At the r²SCAN+U level, CuCaBaO3 (C2/m) shows a hull distance of 41 meV atom⁻¹ and a calculated density of 5.47 g/cm³.
At the r²SCAN+U level, V4O7F5 (P1) shows an average electron effective mass of 3.60 m_e.
At the r²SCAN+U level, ZnNiFe4O8 (R3m) shows a NV (300 K) of 1.4e+21 per cm³, a separation of the two highest valence bands in the VBM spin channel of 0.00 eV and an absolute energy difference between the majority- and minority-spin VBMs of 0.60 eV.
According to r2SCAN, Sr2Pd3In (P63/mmc) has a σ_abs/V for a small spherical nanoparticle in water at λ = 400–700 nm of 22 μm²/μm³ and a σ_abs/V for a small spherical nanoparticle in water at λ = 700–1350 nm of 6.2 μm²/μm³.